Q: What does RPBE + harmonic transition-state theory on rescaled r2SCAN geometries and vibrations give for carbon interstitial migration in RuO2 (space group P4_2/mnm) (∥ [001] (fastest axis), P_CH4 = P_H2 = 1 bar, dilute behavior assumed, formation of compound phases excluded) (remark: not checked against measurements; run without spin, though r2SCAN would give the crystal moments; one hop wasn't confirmed by a DFT saddle, so a barrier may be higher)?
A: The log10 permeability in atoms/(m·s) at 100 °C is -35.7, the log10 permeability in atoms/(m·s) at 400 °C is -7.8 and the log10 permeability in atoms/(m·s) at 800 °C is 5.4.

Q: What does RPBE + harmonic transition-state theory on rescaled r2SCAN geometries and vibrations give for He migration by the interstitial mechanism in RhAl (space group Pm-3m) (under 1 bar of He, as if the solution stayed dilute and no compound formed) (remark: not checked against measurements)?
A: The log10 permeability in atoms/(m·s) at 100 °C is -61.9, the log10 permeability in atoms/(m·s) at 400 °C is -26.6 and the log10 permeability in atoms/(m·s) at 800 °C is -10.2.

Task: estimate the RPBE + harmonic transition-state theory on rescaled r2SCAN geometries and vibrations result for B migration by the interstitial mechanism in Mo2C (space group Pbcn) (in the fastest direction, along [001], under 1 bar each of B2H6 and H2, as if the solution stayed dilute and no compound formed) (remark: not checked against measurements; one saddle of the network is mostly a move of host atoms, with an assumed prefactor; beyond the dilute limit, so only a formal value).
Answer: log10 permeability in atoms/(m·s) at 400 °C 6.9 and log10 permeability in atoms/(m·s) at 800 °C 14.7

Task: estimate the r2SCAN+rVV10 + harmonic transition-state theory on rescaled r2SCAN geometries and vibrations result for Cl migration by the interstitial mechanism in Hf (space group P63/mmc) (in the fastest direction, within the (001) plane, under 1 bar each of HCl and H2, as if the solution stayed dilute and no compound formed) (remark: not checked against measurements).
Answer: log10 permeability in atoms/(m·s) at 100 °C -11.2, log10 permeability in atoms/(m·s) at 400 °C 1.5 and log10 permeability in atoms/(m·s) at 800 °C 7.6

Q: What does r2SCAN + harmonic transition-state theory give for bromine interstitial migration in TaN (space group P-6m2) (kick-out configuration with Br in place of N at the energy minimum, transport along the fastest axis [001], HBr/H2 atmosphere with 1 bar of each gas, hypothetical dilute solution with no compound forming) (remark: not checked against measurements; the small cell strains the interstitial, raising its energy; the small cell strains the saddle, raising its energy; a lower path may have been missed; reaching this path from the most stable site may cost more)?
A: The log10 permeability in atoms/(m·s) at 100 °C is -223.0, the log10 permeability in atoms/(m·s) at 400 °C is -116.0 and the log10 permeability in atoms/(m·s) at 800 °C is -66.5.

Q: What does r2SCAN + harmonic transition-state theory give for chlorine interstitial migration in MoSi2 (space group I4/mmm) (mechanism: Cl kicks out Si en route, direction: fastest within (001), gas: 1 bar Cl2, dilute limit, no compound formed) (remark: not checked against measurements; one saddle of the network is mostly a move of host atoms, with an assumed prefactor)?
A: The log10 permeability in atoms/(m·s) at 100 °C is -111.0, the log10 permeability in atoms/(m·s) at 400 °C is -53.5 and the log10 permeability in atoms/(m·s) at 800 °C is -26.9.

Q: What does PBEsol + harmonic transition-state theory on rescaled r2SCAN geometries and vibrations give for C migration by the interstitial mechanism in Ta (space group P42/mnm) (in the fastest direction, nearly isotropic, under 1 bar each of CH4 and H2, as if the solution stayed dilute and no compound formed) (remark: the same calculation in r2SCAN missed its lab check on diffusivities; beyond the dilute limit, so only a formal value)?
A: The log10 permeability in atoms/(m·s) at 100 °C is 11.4, the log10 permeability in atoms/(m·s) at 400 °C is 18.7 and the log10 permeability in atoms/(m·s) at 800 °C is 22.2.

Q: What does PBEsol + harmonic transition-state theory on rescaled r2SCAN geometries and vibrations give for chlorine interstitial migration in Ti5Si3 (space group P6_3/mcm) (parallel to [001] (fastest direction), Cl2 pressure of 1 bar, dilute-solution approximation, ignoring compound precipitation) (remark: not checked against measurements; one saddle of the network is mostly a move of host atoms, with an assumed prefactor; beyond the dilute limit, so only a formal value)?
A: The log10 permeability in atoms/(m·s) at 100 °C is 3.5, the log10 permeability in atoms/(m·s) at 400 °C is 9.4 and the log10 permeability in atoms/(m·s) at 800 °C is 12.2.